EAM (force field) gives Au3AgCu2 in P4/mmm an elastic tensor component C44 of 57.10 GPa, a VRH Poisson's ratio of 0.373, a polycrystalline longitudinal elastic wave velocity v_l of 3.459 km s⁻¹, a polycrystalline transverse sound velocity of 1.556 km s⁻¹ and a Debye temperature from elastic constants of 210.8 K. Stillinger-Weber (force field) predicts that tetragonal CdZn₂SSe₂ in I-4m2 has an elastic tensor component C44 of 41.63 GPa, a VRH Poisson's ratio of 0.293, a polycrystalline longitudinal elastic wave velocity v_l of 4.768 km s⁻¹, a polycrystalline transverse sound velocity of 2.580 km s⁻¹ and a Debye temperature from elastic constants of 299.7 K. HSE06 predicts that CuGa2PSe2 in I-4m2 has an elastic tensor component C44 of 46.96 GPa, a VRH Poisson's ratio of 0.280, a polycrystalline longitudinal elastic wave velocity v_l of 4.922 km s⁻¹, a polycrystalline transverse sound velocity of 2.722 km s⁻¹ and a Debye temperature from elastic constants of 324.4 K. EAM (force field) predicts that rhombohedral PtPdNi₂ in R-3m has an elastic tensor component C44 of 53.12 GPa, a VRH Poisson's ratio of 0.361, a polycrystalline longitudinal elastic wave velocity v_l of 4.416 km s⁻¹, a polycrystalline transverse sound velocity of 2.060 km s⁻¹ and a Debye temperature from elastic constants of 291.8 K. PET-OMat-S (machine-learned potential) gives monoclinic ZrIr₂Co in C2/m an elastic tensor component C44 of 169.2 GPa, a VRH Poisson's ratio of 0.261, a polycrystalline longitudinal elastic wave velocity v_l of 5.262 km s⁻¹, a polycrystalline transverse sound velocity of 2.993 km s⁻¹ and a Debye temperature from elastic constants of 402.9 K. PET-OMat-S (machine-learned potential) gives tetragonal HfTa₄Ir₅ in P4/mmm an elastic tensor component C44 of 93.88 GPa, a VRH Poisson's ratio of 0.345, a polycrystalline longitudinal elastic wave velocity v_l of 4.384 km s⁻¹, a polycrystalline transverse sound velocity of 2.131 km s⁻¹ and a Debye temperature from elastic constants of 280.7 K. SevenNet-0 (machine-learned potential) predicts that MgSc2Se4 in P-42m has an elastic tensor component C44 of 14.20 GPa, a VRH Poisson's ratio of 0.356, a polycrystalline longitudinal elastic wave velocity v_l of 3.605 km s⁻¹, a polycrystalline transverse sound velocity of 1.705 km s⁻¹ and a Debye temperature from elastic constants of 184.2 K. PET-MAD-S 1.6 (machine-learned potential) predicts that Sc6IrAs2 in P-62m has an elastic tensor component C44 of 57.63 GPa, a VRH Poisson's ratio of 0.288, a polycrystalline longitudinal elastic wave velocity v_l of 4.937 km s⁻¹, a polycrystalline transverse sound velocity of 2.692 km s⁻¹ and a Debye temperature from elastic constants of 329.0 K. PET-OMat-S (machine-learned potential) predicts that tetragonal Pd₄Ni₄Pt in I4/mmm has an elastic tensor component C44 of 96.11 GPa, an ω_max(Γ) of the simulation cell of 217.3 1/cm, a mixing enthalpy with respect to I4/mmm Pd₄Ni₅ and I4/mmm Pd₄Pt₅ of -8.503 meV per atom, a VRH Poisson's ratio of 0.345, a polycrystalline longitudinal elastic wave velocity v_l of 4.767 km s⁻¹ and a polycrystalline transverse sound velocity of 2.320 km s⁻¹. MACE-MPA-0 (machine-learned potential) predicts that tetragonal MgMnSi in P4/nmm has an elastic tensor component C44 of 50.29 GPa, a VRH Poisson's ratio of 0.268, a polycrystalline longitudinal elastic wave velocity v_l of 6.135 km s⁻¹, a polycrystalline transverse sound velocity of 3.455 km s⁻¹ and a Debye temperature from elastic constants of 457.0 K. PET-OMat-S (machine-learned potential) predicts that Co3Cu in P4/mmm has an elastic tensor component C44 of 123.5 GPa, a VRH Poisson's ratio of 0.297, a polycrystalline longitudinal elastic wave velocity v_l of 5.559 km s⁻¹, a polycrystalline transverse sound velocity of 2.988 km s⁻¹ and a Debye temperature from elastic constants of 445.1 K. rigid-ion Morse (force field) gives trigonal BaNiO₂ in P3₁21 an elastic tensor component C44 of 33.88 GPa, an ω_max(Γ) of the simulation cell of 700.3 1/cm, a VRH Poisson's ratio of 0.335, a polycrystalline longitudinal elastic wave velocity v_l of 4.500 km s⁻¹, a polycrystalline transverse sound velocity of 2.244 km s⁻¹ and a Debye temperature from elastic constants of 290.1 K. PET-MAD-S 1.6 (machine-learned potential) predicts that BaCuAlSi2 in I-4m2 has an elastic tensor component C44 of 63.59 GPa, a VRH Poisson's ratio of 0.237, a polycrystalline longitudinal elastic wave velocity v_l of 5.253 km s⁻¹, a polycrystalline transverse sound velocity of 3.085 km s⁻¹ and a Debye temperature from elastic constants of 376.3 K. MACE-MPA-0 (machine-learned potential) gives tetragonal Co₂Cu₅ in I4/mmm an elastic tensor component C44 of 86.38 GPa, a VRH Poisson's ratio of 0.317, a polycrystalline longitudinal elastic wave velocity v_l of 4.992 km s⁻¹, a polycrystalline transverse sound velocity of 2.582 km s⁻¹ and a Debye temperature from elastic constants of 378.4 K. PET-OMat-S (machine-learned potential) gives tetragonal SrMnNiGe₂ in I-4m2 an elastic tensor component C44 of 61.05 GPa, a VRH Poisson's ratio of 0.169, a polycrystalline longitudinal elastic wave velocity v_l of 4.354 km s⁻¹, a polycrystalline transverse sound velocity of 2.748 km s⁻¹ and a Debye temperature from elastic constants of 344.3 K. Stillinger-Weber (force field) gives trigonal Hg₂ZnSTe₂ in P3m1 an elastic tensor component C44 of 17.55 GPa, a VRH Poisson's ratio of 0.346, a polycrystalline longitudinal elastic wave velocity v_l of 3.214 km s⁻¹, a polycrystalline transverse sound velocity of 1.558 km s⁻¹ and a Debye temperature from elastic constants of 170.2 K. MACE-MPA-0 (machine-learned potential) gives YNi2SiP in I4mm an elastic tensor component C44 of 84.20 GPa, a VRH Poisson's ratio of 0.266, a polycrystalline longitudinal elastic wave velocity v_l of 6.129 km s⁻¹, a polycrystalline transverse sound velocity of 3.461 km s⁻¹ and a Debye temperature from elastic constants of 468.4 K. PET-OMat-S (machine-learned potential) gives trigonal CsMoTeO₆ in P312 an elastic tensor component C44 of 11.90 GPa, a VRH Poisson's ratio of 0.352, a polycrystalline longitudinal elastic wave velocity v_l of 3.889 km s⁻¹, a polycrystalline transverse sound velocity of 1.857 km s⁻¹ and a Debye temperature from elastic constants of 233.7 K. PET-OMat-S (machine-learned potential) predicts that V2MoAu in P4/mmm has an elastic tensor component C44 of 64.60 GPa, a VRH Poisson's ratio of 0.351, a polycrystalline longitudinal elastic wave velocity v_l of 4.919 km s⁻¹, a polycrystalline transverse sound velocity of 2.354 km s⁻¹ and a Debye temperature from elastic constants of 318.7 K. EAM (force field) predicts that rhombohedral Co₂AgAl₄ in R3m (remark: doubtful: it relaxed to a cell whose proportions differ from the given one's by over 8%) has an elastic tensor component C44 of 38.13 GPa, a VRH Poisson's ratio of 0.320, a polycrystalline longitudinal elastic wave velocity v_l of 5.489 km s⁻¹, a polycrystalline transverse sound velocity of 2.825 km s⁻¹ and a Debye temperature from elastic constants of 381.4 K. PET-OMat-S (machine-learned potential) predicts that hexagonal MnAl₅ in P-62m has an elastic tensor component C44 of 56.72 GPa, a VRH Poisson's ratio of 0.250, a polycrystalline longitudinal elastic wave velocity v_l of 7.247 km s⁻¹, a polycrystalline transverse sound velocity of 4.186 km s⁻¹ and a Debye temperature from elastic constants of 568.2 K. PET-OMAD-S (machine-learned potential) gives monoclinic Mg₂Pd₃Sn in C2/m an elastic tensor component C44 of 30.41 GPa, a VRH Poisson's ratio of 0.353, a polycrystalline longitudinal elastic wave velocity v_l of 4.363 km s⁻¹, a polycrystalline transverse sound velocity of 2.077 km s⁻¹ and a Debye temperature from elastic constants of 275.4 K. SevenNet-l3i5 (machine-learned potential) predicts that trigonal SrOs₂O₆ in P-31m has an elastic tensor component C44 of 26.17 GPa, a VRH Poisson's ratio of 0.341, a polycrystalline longitudinal elastic wave velocity v_l of 4.085 km s⁻¹, a polycrystalline transverse sound velocity of 2.005 km s⁻¹ and a Debye temperature from elastic constants of 275.5 K. SevenNet-0 (machine-learned potential) predicts that hexagonal Ca₂Pd₆As₃ in P-62m has an elastic tensor component C44 of 19.61 GPa, a VRH Poisson's ratio of 0.394, a polycrystalline longitudinal elastic wave velocity v_l of 3.834 km s⁻¹, a polycrystalline transverse sound velocity of 1.607 km s⁻¹ and a Debye temperature from elastic constants of 202.4 K. PET-MAD-S 1.6 (machine-learned potential) predicts that trigonal YScCu₂Ga₂ in P-3m1 has an elastic tensor component C44 of 42.88 GPa, a VRH Poisson's ratio of 0.251, a polycrystalline longitudinal elastic wave velocity v_l of 4.952 km s⁻¹, a polycrystalline transverse sound velocity of 2.854 km s⁻¹ and a Debye temperature from elastic constants of 361.6 K. PET-MAD-S 1.6 (machine-learned potential) gives tetragonal SrCa₄Mg in P4/mmm an elastic tensor component C44 of 17.39 GPa, a VRH Poisson's ratio of 0.237, a polycrystalline longitudinal elastic wave velocity v_l of 4.187 km s⁻¹, a polycrystalline transverse sound velocity of 2.459 km s⁻¹ and a Debye temperature from elastic constants of 234.4 K. MACE-MPA-0 (machine-learned potential) predicts that tetragonal NbV₅W₄ in P4/mmm has an elastic tensor component C44 of 31.65 GPa, a VRH Poisson's ratio of 0.398, a polycrystalline longitudinal elastic wave velocity v_l of 5.156 km s⁻¹, a polycrystalline transverse sound velocity of 2.119 km s⁻¹ and a Debye temperature from elastic constants of 290.0 K. PET-OMAD-S (machine-learned potential) gives LiAgAl2Se4 in I-4 an elastic tensor component C44 of 23.69 GPa, a VRH Poisson's ratio of 0.335, a polycrystalline longitudinal elastic wave velocity v_l of 4.052 km s⁻¹, a polycrystalline transverse sound velocity of 2.020 km s⁻¹ and a Debye temperature from elastic constants of 235.8 K. PBEsol predicts that hexagonal BaPt₂Au₃ in P6/mmm has an elastic tensor component C44 of 59.83 GPa, a VRH Poisson's ratio of 0.335, a polycrystalline longitudinal elastic wave velocity v_l of 3.570 km s⁻¹, a polycrystalline transverse sound velocity of 1.777 km s⁻¹ and a Debye temperature from elastic constants of 217.4 K. PET-MAD-S 1.6 (machine-learned potential) gives tetragonal Rh₂PdZn₃ in P4/mmm an elastic tensor component C44 of 89.47 GPa, a VRH Poisson's ratio of 0.313, a polycrystalline longitudinal elastic wave velocity v_l of 4.864 km s⁻¹, a polycrystalline transverse sound velocity of 2.536 km s⁻¹ and a Debye temperature from elastic constants of 354.8 K. GAM gives BeSiP2 in I-42d an elastic tensor component C44 of 90.66 GPa, a VRH Poisson's ratio of 0.183, a polycrystalline longitudinal elastic wave velocity v_l of 8.886 km s⁻¹, a polycrystalline transverse sound velocity of 5.536 km s⁻¹ and a Debye temperature from elastic constants of 711.9 K. MACE-MPA-0+D3(BJ) (machine-learned potential) predicts that trigonal MgCd₃Zn₂S₆ in P31m has an elastic tensor component C44 of 15.24 GPa, a VRH Poisson's ratio of 0.368, a polycrystalline longitudinal elastic wave velocity v_l of 4.594 km s⁻¹, a polycrystalline transverse sound velocity of 2.098 km s⁻¹ and a Debye temperature from elastic constants of 248.5 K.